NiO (R-3m, no. 166); r2SCAN; largest spin moment on one atom: 1.543 μB [measured: ordered moment = 2 μB (rhombohedral, for Ni, neutron diffraction)]
perovskite RbMnF3; PBEsol (remark: not the ground state); largest spin moment on one atom: 4.463 μB; shear modulus (Hill average): 39.70 GPa; Young's modulus (Hill average): 103.2 GPa; elastic constant C11: 144.4 GPa; elastic constant C12: 56.68 GPa; elastic constant C44: 37.14 GPa [measured: shear modulus = 34.1 GPa (perovskite (cubic), 295 K, Hill average from single-crystal constants, ultrasonic pulse), C11 = 117 GPa (single crystal, 298 K, adiabatic), C12 = 42.2 GPa (single crystal, 300 K, sound velocity), C44 = 32 GPa (298 K, Brillouin light scattering)]
Cs6Cl5Br (Cmmm, no. 65), neutral chlorine monovacancy (site 1 of 3), 24-site supercell; PBEsol; largest spin moment on one atom: 0.006 μB
NbV3Se8 (C2/m, no. 12); HSE06; largest spin moment on one atom: 1.797 μB
WMoS2Se2 (P-6m2), neutral W vacancy, 24-atom cell; PBE; largest spin moment on one atom: 0.000 μB
MnVSi2 (P21, no. 4), (100) surface, 4.6 Å thick; LDA; largest spin moment on one atom: 0.000 μB
Hf4Sn12PS31 (R3m, no. 160); r2SCAN; largest spin moment on one atom: 0.396 μB
Ti3VO8 (C2/m, no. 12); PBEsol; largest spin moment on one atom: 0.659 μB
GeSi2 (Cm, no. 8), neutral silicon monovacancy (site 8 of 8), 36-site supercell; HSE06; largest spin moment on one atom: 0.000 μB
TiBiFe2O6 (R3, no. 146); PBEsol (remark: not the ground state); largest spin moment on one atom: 3.498 μB
CrBr2Cl, sheet; PBE; largest spin moment on one atom: 2.724 μB
Na14Mn2O9 (P-3); AM05+U; largest spin moment on one atom: 4.501 μB